Relaxed structures from a DFT study of SiBrI2 adsorbed on Si-terminated C49-TiSi2(021) (axes a < c < b)

They can include metastable forms and reference structures, such as a clean host or a free molecule. Learned potentials proposed many of the starting structures, and made any amorphous part.

A slab (BrI2Si61Ti30), relaxed in rev-vdW-DF2 with the first 50 atoms held:
94
Lattice="11.7086 0 0 -1.6479 11.592 0 0 0 25" pbc="T T F"
Si 1.822 2.099 6
Si 10.859 4.418 6
Si 8.188 6.736 6
Si 5.517 9.055 6
Si 2.845 11.373 6
Si 8.806 2.053 6.371
Si 6.135 4.371 6.371
Si 3.464 6.689 6.371
Si 0.793 9.008 6.371
Si 9.83 11.326 6.371
Ti 7.108 0.096 7.026
Ti 4.437 2.414 7.026
Ti 1.766 4.732 7.026
Ti -0.906 7.051 7.026
Ti 8.132 9.369 7.026
Ti 11.299 2.226 7.299
Ti 8.627 4.544 7.299
Ti 5.956 6.863 7.299
Ti 3.285 9.181 7.299
Ti 0.614 11.499 7.299
Si 9.6 0.269 7.954
Si 6.929 2.587 7.954
Si 4.258 4.906 7.954
Si 1.586 7.224 7.954
Si -1.085 9.543 7.954
Si 4.876 0.222 8.325
Si 2.205 2.541 8.325
Si -0.466 4.859 8.325
Si 8.571 7.177 8.325
Si 5.9 9.496 8.325
Si 0.732 0.844 9.162
Si 9.77 3.162 9.162
Si 7.098 5.481 9.162
Si 4.427 7.799 9.162
Si 1.756 10.117 9.162
Si 7.717 0.797 9.533
Si 5.045 3.115 9.533
Si 2.374 5.434 9.533
Si -0.297 7.752 9.533
Si 8.74 10.07 9.533
Ti 3.347 1.158 10.188
Ti 0.676 3.477 10.188
Ti 9.713 5.795 10.188
Ti 7.042 8.114 10.188
Ti 4.371 10.432 10.188
Ti 10.209 0.97 10.46
Ti 7.538 3.289 10.46
Ti 4.866 5.607 10.46
Ti 2.195 7.926 10.46
Ti -0.476 10.244 10.46
Si 5.86 1.33 11.12
Si 3.171 3.667 11.132
Si 0.497 6.004 11.147
Si 9.551 8.276 11.138
Si 6.864 10.602 11.129
Si 1.089 1.281 11.456
Si 10.14 3.6 11.479
Si 7.494 5.956 11.499
Si 4.842 8.249 11.483
Si 2.148 10.545 11.481
Si 8.687 1.916 12.317
Si 6.018 4.252 12.312
Si 3.343 6.573 12.331
Si 9.702 11.164 12.299
Si 0.756 8.956 12.56
Si 3.996 1.832 12.766
Si 1.183 4.222 12.81
Si 10.295 6.429 12.812
Si 7.607 8.774 12.775
Si 4.976 11.097 12.794
Ti 11.222 2.118 13.283
Ti 8.527 4.482 13.308
Ti 5.888 6.796 13.326
Ti 3.349 9.115 13.319
Ti 0.537 11.51 13.266
Ti 6.476 2.054 13.598
Ti 3.793 4.38 13.602
Ti 10.11 8.964 13.601
Ti 7.499 11.317 13.612
Ti 1.109 6.69 13.717
Si 2.003 2.315 14.016
Si 8.399 7.031 14.276
Si 5.859 9.397 14.349
Si 4.848 0.158 14.408
Si 10.91 4.471 14.384
Si 8.908 2.158 14.635
Si 6.232 4.465 14.622
Si 3.553 6.855 14.64
Si 9.949 11.381 14.606
Si 1.61 9.981 14.939
Si 0.819 5.277 15.864
I -0.332 8.123 15.925
I 2.904 3.386 16.248
Br 0.264 5.24 18.075
